KTlCd2F4Cl2 (I4mm), under 1 GPa pressure by r2SCAN → lowest optical phonon at the zone centre (negative if imaginary) 54.09 cm⁻¹
LaRhSi (P4/nmm) by HSE06 (remark: doubtful: it relaxed to a cell whose proportions differ from the given one's by over 8%; without LO-TO splitting) → highest zone-center phonon frequency 352 cm⁻¹
AuNiO2 (P63/mmc), at the lattice parameters of AuRhO2 by MACE-MPA-0 (machine-learned potential) → lowest optical phonon at the zone centre (negative if imaginary) 57.93 cm⁻¹
In2Ga2NAs3 (R3m) by PBEsol → lowest optical phonon at the zone centre (negative if imaginary) 35.98 cm⁻¹
SbO (P-3m1) by rVV10 → calculated band gap 0.00 eV
BeCdO2 (P-4m2) by PBEsol+D3(BJ)-ATM → volume 10.5 Å³ per atom
Au2Pd2In (C2/m) by r2SCAN → electron-phonon coupling constant λ 0.233, electrons' mean free path at 300 K 19.62 nm
In5N2PSbAs (Cm) by SevenNet-l3i5 (machine-learned potential) → energy of mixing from In5N2PAs2 and In5N2PSb2 in the Cm structure -4.756 meV/atom